formula & symmetry & theory & result \\
\hline
HfSeTe & C2/m & r2SCAN+D3(BJ) & average distance between Se and its 3 nearest neighbours 2.660 Å; average distance between Te and its 3 nearest neighbours 2.890 Å \\
K3Lu3Se4S2 & C2/m & HSE06 & average distance between Se and its 3 nearest neighbours 2.841 Å; average distance between S and its 3 nearest neighbours 2.716 Å \\
TaPt2Se4STe & Cm & r2SCAN+D3(BJ) & average distance between Se and its 3 nearest neighbours 2.562 Å; average distance between S and its 3 nearest neighbours 2.466 Å \\
Al2BeSe2Te2 & P1 & r²SCAN & average distance between Se and its 3 nearest neighbours 2.372 Å \\
TaPt2S3Te2Se & Cm & r2SCAN+D3(BJ) & average distance between Se and its 3 nearest neighbours 2.624 Å; average distance between Te and its 3 nearest neighbours 2.697 Å \\
Ge2PtSe6 & C2/m & r2SCAN+rVV10 & average distance between Se and its 3 nearest neighbours 2.537 Å \\
Al2Cu2S3Se & Pm & r²SCAN & average distance between Se and its 3 nearest neighbours 2.369 Å; average distance between S and its 3 nearest neighbours 2.236 Å \\
Ta4Te5Se3 & Cm & r2SCAN+D3(BJ) & average distance between Se and its 3 nearest neighbours 2.594 Å; average distance between Te and its 3 nearest neighbours 2.787 Å \\
S3Se3Te2W4 & P1 & r2SCAN+D3(BJ) & average distance between Se and its 3 nearest neighbours 2.531 Å \\
Al2SeSCl2 & P-1 & HSE06+D3 & average distance between Se and its 3 nearest neighbours 2.426 Å \\
WMoTeSe3 & Pm & r2SCAN+rVV10 & average distance between Se and its 3 nearest neighbours 2.535 Å; average distance between Te and its 3 nearest neighbours 2.708 Å \\
GeLi2PbS3Se & Cm & HSE06 & average distance between Se and its 3 nearest neighbours 2.502 Å; average distance between S and its 3 nearest neighbours 2.378 Å \\
PbZn3TeSe2S & Pm & HSE06 & average distance between Se and its 3 nearest neighbours 2.574 Å; average distance between S and its 3 nearest neighbours 2.343 Å \\
FO3SeTl & P21/m & r²SCAN & average distance between Se and its 3 nearest neighbours 1.714 Å \\
La2SeSO6Cl2 & Pm & r²SCAN & average distance between Se and its 3 nearest neighbours 1.702 Å; average distance between S and its 3 nearest neighbours 1.546 Å \\
Au6Fr2SSe3 & Cm & PBEsol & average distance between Se and its 3 nearest neighbours 2.440 Å; average distance between S and its 3 nearest neighbours 2.323 Å \\